{"formula": "interstitial O in a stack of orthorhombic Hf0.5Zr0.5O2 between W(001) electrodes with 6.0 more O per nm²", "case": "N = 7.5×10¹³ cm⁻², inside the electrode at 3.0 Å from interface 1", "xc": "HSE06 hybrid DFT", "remark": "one site in one model", "QTAIM atomic charge of O [e]": -1.35}
{"formula": "extra O atom at an interstitial site in an m-HfO2(010) stack between TiN(001) electrodes that already holds 7.5 more O per nm²", "case": "N = 9.4×10¹³ cm⁻², inside the electrode at 2.4 Å from interface 1", "xc": "HSE06 hybrid DFT", "remark": "one site in one model; the defect moves or rebonds away from this site", "QTAIM atomic charge of O [e]": -1.44}
{"formula": "zinc-blende indium(III) phosphide", "case": "oxygen on the phosphorus site (O_P)", "xc": "r2SCAN+rVV10", "Q_Bader(O), q = +1 [e]": -1.25, "Q_Bader(O), q = 0 [e]": -1.27, "Q_Bader(O), q = -1 [e]": -1.28}
{"formula": "O_N substitution in the TaN(001)/amorphous SiO2/TaN(001) sandwich containing 4.0 extra O per nm²", "case": "6-fold Ta-coordinated site in the electrode, 3.5 Å from interface 2, 8.0×10¹³ cm⁻²", "xc": "HSE06 hybrid DFT", "remark": "one site in one model; the defect moves or rebonds away from this site", "QTAIM atomic charge of O [e]": -1.35}
{"formula": "O_N substitution in the TaN(001)/amorphous HfO2/TaN(001) sandwich containing 4.8 extra O per nm²", "case": "6-fold Ta-coordinated site in the electrode, 4.4 Å from interface 1, 8.0×10¹³ cm⁻²", "xc": "LAK", "remark": "one site in one model", "QTAIM atomic charge of O [e]": -1.46}